DFT results

1. titanium silicide (TiSi) (#62), vacancy-assisted Ta migration, on the Ti site, paired with a V_Ti, axes b < c < a: r²SCAN (remark: not checked against measurements) solute-vacancy binding energy (positive if they attract) 0.12 eV
2. hafnium boride (HfB2) (#191), vacancy-assisted Pt migration, substituting for Hf, as a complex with a vacant Hf site: r²SCAN (remark: not checked against measurements; may not be converged with the cell's size) solute-vacancy binding energy (positive if they attract) 0.47 eV
3. molybdenum nitride (MoN) (#62), vacancy-assisted La migration, on the Mo site, paired with a V_Mo, axes b < c < a: PBEsol on r2SCAN geometries (remark: not checked against measurements; the perfect host can distort, which makes this less sure; a structure wasn't relaxed in its final electronic state) solute-vacancy binding energy (positive if they attract) 1.42 eV
4. zirconium carbide (ZrC) (#225), vacancy-assisted Au migration, substituting for C, as a complex with a vacant C site: RPBE on r2SCAN geometries (remark: not checked against measurements) solute-vacancy binding energy (positive if they attract) 0.14 eV
5. IrO2 (P42/mnm), Mg migration by the vacancy mechanism, on Ir's site, paired with a vacancy of Ir: PBEsol on r2SCAN geometries (remark: not checked against measurements; a structure wasn't relaxed in its final electronic state) solute-vacancy binding energy (positive if they attract) 0.01 eV
6. molybdenum phosphide (MoP) (#187), vacancy-assisted Be migration, substituting for Mo, as a complex with a vacant Mo site: optB86b-vdW on r2SCAN geometries (remark: not checked against measurements; a structure wasn't relaxed in its final electronic state) solute-vacancy binding energy (positive if they attract) 0.29 eV
7. ZrB2 (P6/mmm), Na migration by the vacancy mechanism, on Zr's site, paired with a vacancy of Zr: r²SCAN (remark: not checked against measurements; may not be converged with the cell's size; a lower, disordered structure isn't counted) solute-vacancy binding energy (positive if they attract) -0.52 eV
8. titanium silicide (TiSi2) (#63), vacancy-assisted Bi migration, substituting for Si, with an Si vacancy partner, cell setting a < c < b: PBEsol on r2SCAN geometries (remark: not checked against measurements) solute-vacancy binding energy (positive if they attract) 1.05 eV
9. niobium boride (NbB2) (#191), vacancy-assisted Re migration, substituting for Nb, as a complex with a vacant Nb site: optB86b-vdW on r2SCAN geometries (remark: not checked against measurements) solute-vacancy binding energy (positive if they attract) 0.17 eV
10. IrAl (Pm-3m), Ag migration by the vacancy mechanism, on Al's site, paired with a vacancy of Al: r²SCAN (remark: not checked against measurements; the ideal crystal is unstable in this method; may not be converged with the cell's size) solute-vacancy binding energy (positive if they attract) -0.27 eV
11. molybdenum carbide (MoC) (#187), vacancy-assisted W migration, substituting for Mo, as a complex with a vacant Mo site: RPBE on r2SCAN geometries (remark: not checked against measurements) solute-vacancy binding energy (positive if they attract) 0.00 eV
12. Rh-Al compound RhAl (#221), vacancy-assisted Zr migration, substituting for Rh, as a complex with a vacant Rh site: r²SCAN (remark: not checked against measurements; may not be converged with the cell's size) solute-vacancy binding energy (positive if they attract) 0.33 eV
13. Ta2AlC (P63/mmc), Hf migration by the vacancy mechanism, starting from Hf on Al's site and a vacancy of Al, whose lowest pair has Hf moved to Ta's site: r²SCAN (remark: not checked against measurements; the host rearranges differently round the pair and the lone vacancy) solute-vacancy binding energy (positive if they attract) 0.21 eV
14. Ni2Al3 (P-3m1), V migration by the vacancy mechanism, on Ni's site, paired with a vacancy of Ni: RPBE on r2SCAN geometries (remark: not checked against measurements) solute-vacancy binding energy (positive if they attract) 0.72 eV
15. niobium nitride (Nb4N3) (#139), vacancy-assisted Bi migration, substituting for Nb, as a complex with a vacant Nb site: RPBE on r2SCAN geometries (remark: not checked against measurements; the host rearranges differently round the pair and the lone vacancy) solute-vacancy binding energy (positive if they attract) 1.78 eV
16. ruthenium silicide (RuSi) (#221), vacancy-assisted Na migration, substituting for Ru, as a complex with a vacant Ru site: optB86b-vdW on r2SCAN geometries (remark: not checked against measurements) solute-vacancy binding energy (positive if they attract) 0.20 eV